Simulation summary

r²SCAN run on Ni4Cu3Zn2 (space group C2/m, monoclinic) finished: interband ε2 at 3 eV = 12, interband ε2 at 5 eV = 8.5
r²SCAN run on Nb4Ru5Al (space group P4/mmm, tetragonal) finished: interband ε2 at 0.5 eV = 103, interband ε2 at 0.75 eV = 52, interband ε2 at 1 eV = 27, interband ε2 at 1.25 eV = 21, interband ε2 at 1.5 eV = 23, interband ε2 at 2 eV = 28
r²SCAN run on AgAu3Zn5 (space group P63/mcm) finished: interband ε2 at 0.5 eV = 186, interband ε2 at 0.75 eV = 88, interband ε2 at 1 eV = 58, interband ε2 at 1.25 eV = 41, interband ε2 at 1.5 eV = 33, interband ε2 at 2 eV = 16
r²SCAN run on NbRh2Cu (space group P4/mmm, tetragonal) finished: interband ε2 at 0.5 eV = 14, interband ε2 at 0.75 eV = 20, interband ε2 at 1 eV = 25, interband ε2 at 1.25 eV = 32, interband ε2 at 1.5 eV = 41, interband ε2 at 2 eV = 43